Computed values

[transition-state theory on ωB97M-V//r2SCAN+rVV10] amorphous HfO2 with 6.7 OH sites per square nanometer on which Ru(PhEt)(Et-chd) has chemisorbed by Ru-O bond formation and H transfer from surface O-H to the Et-chd ligand, reaction Ru(PhEt)(Et-chd·H)* + H2 → Ru(Et-chd·H)(H2)* + PhEt (with further changes of bonds), surface cell area 1.19 nm², p = 10 Pa (remark: not checked against measurements; a lower path may exist; one patch of a glass that a learned potential made; the precursor's own reaction is doubtful; the saddle covers only part of the step; with estimated vibrations): log10 of the first-order rate constant for reaction of the adsorbed species, in s⁻¹, at 250 °C = -2.4
[transition-state theory on optB88-vdW//r2SCAN+rVV10 (no better than guessing on published processes)] bare Ru(0001) as against amorphous SiO2 with 4.1 × 10¹⁴ OH/cm², initial uptake of bis(hexafluoroacetylacetonato)copper with no inhibitor, precursor supplied at 10 Pa (remark: r2SCAN+rVV10 missed its lab check on sticking probabilities; first steps on ideal surfaces, not a film's selectivity; one patch of a glass that a learned potential made; the slab has a lower form; this approach missed its lab check on selectivity; uptake on Ru(0001) may be too high): log10 of the uptake rate ratio of Ru(0001) to SiO2 at 250 °C = 1.2, log10 of the uptake rate ratio of Ru(0001) to SiO2 at 350 °C = 1.8
[transition-state theory on HSE06-D3(BJ)//r2SCAN+rVV10] 4H-SiC(0001), with one H on each top Si atom, tetrakis(tert-butoxo)hafnium adsorbed, 1.56 nm² cell, gas at 10 Pa (remark: not checked against measurements; on the hexagonally stacked one of this polytype's two terraces): lg θeq for molecular adsorption at 250 °C, with no reactions considered = -7.0
[transition-state theory on optB88-vdW//r2SCAN+rVV10] bare molybdenum(110), reaction MoCl5 → MoCl4* + Cl* at a full inhibitor layer of 1,3-diisopropylimidazol-2-ylidene (bound by IiPr → C9H15N2* + ½ H2; 2.0 per nm²), surface cell area 1.54 nm², p = 10 Pa (remark: not checked against measurements; each molecule is taken to wait as the bound ion; from a constrained structure, not a true saddle; the adsorbed precursor is ionized, so this holds only at about one per cell; the reference layer relaxed to a lower form; with estimated vibrations): kB T² d ln k/dT for the reaction from the adsorbed state at 400 °C = 0.35 eV, log10 of the first-order rate constant for reaction of the adsorbed species, in s⁻¹, at 400 °C = 9.4, base-10 logarithm of the per-site forward rate in s⁻¹ at 400 °C, assuming no reverse reaction = 4.1
[r2SCAN+rVV10] bare β-Mo2N(001), reaction Hf(NMe2)4 → Hf(NMe2)3* + NMe2* (Hf(NMe2)4 = tetrakis(dimethylamido)hafnium), 1.44 nm² cell (remark: its electronic state is in doubt; r2SCAN+rVV10's magnetism here may be an artefact; the saddle may be that of another motion; the slab has a lower form): atoms-in-molecules (AIM) charge of the reacting Mo atom at the transition state = 1.00 e, atoms-in-molecules (AIM) charge of the reacting Hf atom at the transition state = 1.98 e, atoms-in-molecules (AIM) charge of the reacting N atom at the transition state = -1.17 e
[transition-state theory on HSE06-D3(BJ)//r2SCAN+rVV10] (0001) facet of hexagonal La2O3 bearing 10.0 hydroxyl (OH) groups per square nanometer, bis(ethylcyclopentadienyl)ruthenium adsorbed on a full inhibitor layer of aniline (bound by aniline + OH* → C6H6N* + H2O; 3.3 per nm²), surface cell area 1.20 nm², p = 10 Pa (remark: not checked against measurements; the slab has a lower form; the surface has many forms, and lower ones may exist; with estimated vibrations): lg θeq for molecular adsorption at 250 °C, with no reactions considered = -6.9
[transition-state theory on rev-vdW-DF2//r2SCAN+rVV10] amorphous InGaZnO4 with 6.9 OH per nm², reaction Hf(NEtMe)4 → Hf(NEtMe)3* + NEtMe* (Hf(NEtMe)4 = tetrakis(ethylmethylamido)hafnium), 2.33 nm² cell, gas at 10 Pa (remark: this method missed its lab check on sticking probabilities; a higher saddle may lie on the way; a lower path may exist; includes a rearrangement of the surface; one patch of a glass that a learned potential made; the adsorbed molecule has a nearly broken bond; the slab has a lower form; with estimated vibrations): log10 of the first-order rate constant for reaction of the adsorbed species, in s⁻¹, at 250 °C = 0.8
[transition-state theory on rev-vdW-DF2//r2SCAN+rVV10] bare platinum(111), HfCl4 adsorbed on a full inhibitor layer of butylphosphonic acid (bound by BuPO3H2 → PC4H10O3* + ½ H2; 4.8 per nm²), less one molecule per cell,, surface cell area 1.67 nm², p = 10 Pa (remark: not checked against measurements; the reference layer relaxed to a lower form; with estimated vibrations): lg θeq for molecular adsorption at 250 °C, with no reactions considered = 0.0
[transition-state theory on r2SCAN+rVV10] hydroxylated monoclinic ZrO2(-111), with 4.5 bridging OH per nm², carrying the product of Ru(dmbd)(CO)3 → Ru(dmbd)(CO)2* + CO, reaction Ru(dmbd)(CO)2* + H2 → RuH(CO)2(dmbd·H)*, 1.33 nm² cell, gas at 10 Pa (remark: not checked against measurements; an unconfirmed saddle; the product can fall back, so it assumes a further step that takes 1 s; with estimated vibrations): log10(net TOF / s⁻¹) at 150 °C, without competing reactions = -15.2, log10(net TOF / s⁻¹) at 250 °C, without competing reactions = -14.3, log10(net TOF / s⁻¹) at 350 °C, without competing reactions = -13.6, log10(net TOF / s⁻¹) at 450 °C, without competing reactions = -13.2
[transition-state theory on r2SCAN+rVV10] Si(100)-(2×1), with one OH and one H on each dimer, and every OH on the same side of the row, tricarbonyl(2,3-dimethylbutadiene)ruthenium adsorbed, 1.18 nm² cell, gas at 10 Pa (remark: not checked against measurements): lg θeq for molecular adsorption at 250 °C, with no reactions considered = -8.3
[r2SCAN+rVV10] clean TiN(100) surface, tetrakis(tert-butoxo)hafnium adsorbed, cell footprint 1.78 nm²: change in surface dipole moment per simulation cell upon adsorption (positive when its positive end faces outward) = 0.74 e Å, work function change upon adsorption = -0.78 eV, ΔE_ZPE of adsorption = 0.08 eV, adsorption entropy from harmonic vibrational frequencies at 250 °C and 1 bar = -335 J/(mol K)
[r2SCAN+rVV10] dehydrated amorphous SiO2 with 1.4 free OH groups per nm² and strained, exposed Si atoms, (1-ethyl-1,4-cyclohexadiene)(ethylbenzene)ruthenium adsorbed, cell footprint 1.45 nm² (remark: a lower, reacted state exists; one patch of a glass that a learned potential made; the slab has a lower form): change in surface dipole moment per simulation cell upon adsorption (positive when its positive end faces outward) = -0.12 e Å, ΔE_ZPE of adsorption = 0.04 eV
[transition-state theory on optB88-vdW//r2SCAN+rVV10 (no better than guessing on published processes)] Ru(0001) with one O per four surface atoms in hcp hollows (2×2) versus amorphous HfO2 carrying 6.7 OH per square nanometre, initial uptake of tetrakis(tert-butoxo)hafnium with no inhibitor, precursor supplied at 10 Pa (remark: r2SCAN+rVV10 missed its lab check on sticking probabilities; first steps on ideal surfaces, not a film's selectivity; one patch of a glass that a learned potential made; this approach missed its lab check on selectivity; uptake on O-covered Ru may be too high): log₁₀ of the ratio of uptake rates, O-covered Ru to HfO2, at 150 °C = 0.0, log₁₀ of the ratio of uptake rates, O-covered Ru to HfO2, at 250 °C = 0.0, log₁₀ of the ratio of uptake rates, O-covered Ru to HfO2, at 350 °C = -0.6
[transition-state theory on rev-vdW-DF2//r2SCAN+rVV10] Si0.5Ge0.5(100) with Si-OH and Ge-H on every dimer, zigzagging between the two sides of the row, reaction Ge-H* + MoCl5 → Ge-MoCl4* + HCl at a full inhibitor layer of (dimethylamino)trimethylsilane (bound by SiMe3(NMe2) + H* → SiC3H9* + C2H7N; 3.3 per nm²), less one molecule per cell,, surface cell area 1.22 nm², p = 10 Pa (remark: not checked against measurements; an electron may have moved between the precursor and the surface; from a constrained structure, not a true saddle; one random arrangement of the alloy; with estimated vibrations): log10(net TOF / s⁻¹) at 250 °C, without competing reactions = -8.6, log10(net TOF / s⁻¹) at 400 °C, without competing reactions = -6.7, log10(net TOF / s⁻¹) at 550 °C, without competing reactions = -5.5
[transition-state theory on optB88-vdW//r2SCAN+rVV10] bare Cu(111), reaction Ru(EtCp)2 → C14H17Ru* + H* (by C-H scission; Ru(EtCp)2 = bis(ethylcyclopentadienyl)ruthenium) at a full inhibitor layer of (dimethylamino)dimethyl(octyl)silane (bound by SiMe2(nOct)(NMe2) → SiC12H28N* + ½ H2; 1.3 per nm²), 1.48 nm² cell, gas at 10 Pa (remark: not checked against measurements; an unconfirmed saddle; assumes that the H is carried off; the inhibitors move aside, over an unknown barrier; with estimated vibrations): log10(net TOF / s⁻¹) at 150 °C, without competing reactions = -10.2, log10(net TOF / s⁻¹) at 250 °C, without competing reactions = -8.3, log10(net TOF / s⁻¹) at 350 °C, without competing reactions = -7.1
[RPBE//r2SCAN+rVV10] disordered RuO2 layer on Ru(0001), with 3.8 OH per nm² (a model of ruthenium's native oxide), reaction O-H* + HfCpCl3 → O-Hf(C5H5)Cl2* + HCl (HfCpCl3 = trichloro(cyclopentadienyl)hafnium), cell footprint 1.57 nm² (remark: r2SCAN+rVV10 missed its lab check on barriers; a higher saddle may lie on the way; a structure isn't fully relaxed; includes a change of the surface's moments; its electronic state is in doubt; one patch of a glass that a learned potential made; other bonds change too): barrier height measured from the adsorbed state = 1.76 eV